Computed values

We ran r²SCAN on BaAs2O6 (P63/mcm) and found that its effective mass of electrons is 0.51 m0.

When CeCo4B4 (P42/nmc) is calculated with r²SCAN, the unscreened intraband plasma energy is 2.10 eV, the minimum Drude plasma frequency over polarization directions is 1.60 eV, the lowest bulk plasmon energy is 17.81 eV, the solar absorptivity of the opaque material is 43 %, the fraction of daylight transmitted by a 10-nm-thick film is 19 % and the width of the energy range where the principal components of Re ε differ in sign is 0.00 eV.

We ran r²SCAN on rhombohedral Mn$_4$Cr$_3$Se$_8$ (No. 166) and found that its NN Mn–Se separation is 2.45 Å and its NN Cr–Se separation is 2.53 Å.

When orthorhombic Sc$_5$TeSe$_4$ (No. 71) is calculated with r²SCAN, the Fermi-level density of states is 0.64 per eV per atom.